Computed values

| formula | system | theory | remark | result |
|---|---|---|---|---|
| dissociation of adsorbed COH to adsorbed OH and C on the Ru(0001) surface with atomic oxygen preadsorbed at a coverage of 9.8 nm⁻² | cell cross-section 1.02 nm^2 | r2SCAN+rVV10//rev-vdW-DF2 | the same calculation in rev-vdW-DF2 missed its lab check on clean surfaces' barriers; the barrier may be too high, as the path starts above the reactants' lowest state | E_a from the adsorbed reactant 2.19 eV; reverse E_a relative to isolated adsorbed products 1.25 eV; transition-state destabilisation relative to the clean surface, both energies referenced to the gas (positive = less stable) 1.51 eV |
| the reaction NH3* → NH2* + H* on Mo(110) precovered with 6.2 Br per nm² | 1.12 nm² cell | RPBE//rev-vdW-DF2 | - | E_a from the adsorbed reactant 1.13 eV; reverse E_a relative to isolated adsorbed products 1.57 eV; transition-state destabilisation relative to the clean surface, both energies referenced to the gas (positive = less stable) 0.35 eV |
| the reaction RhH(PF3)4* → RhH(PF3)3* + PF3* on Rh(111) precovered with 5.1 P per nm² | 1.57 nm² cell | optB88-vdW//rev-vdW-DF2 | the same calculation in rev-vdW-DF2 missed its lab check on clean surfaces' barriers | E_a from the adsorbed reactant 0.87 eV; transition-state level on the energy profile, with the gas-phase reactant as zero 0.09 eV |
| bond scission of adsorbed CH3CHOH that gives CH3CHO* and H* on copper (111) | - | RPBE//rev-vdW-DF2 | - | E_a from the adsorbed reactant 0.36 eV |
| CCCCC(a) → CCC(a) + C2(a) on the iridium (211) surface | - | r2SCAN+rVV10//rev-vdW-DF2 | the same calculation in rev-vdW-DF2 missed its lab check | E_a from the adsorbed reactant 1.11 eV |
| Ti(CH3)_ad → Ti(CH2)_ad + H_ad on Al-terminated γ-TiAl (110) | - | optB88-vdW//rev-vdW-DF2 | the same calculation in rev-vdW-DF2 missed its lab check; the barrier may be too low, as DFT didn't follow the whole path | E_a from the adsorbed reactant 0.82 eV |
| *Al(CH3)2BrCl → *Al(CH3)2Br + *Cl on Al3Ti(110) (Al-terminated) | - | optB88-vdW//rev-vdW-DF2 | the same calculation in rev-vdW-DF2 missed its lab check; the path may rise further; only an estimate, as no saddle converged; further bonds break past the saddle | E_a from the adsorbed reactant 0.59 eV |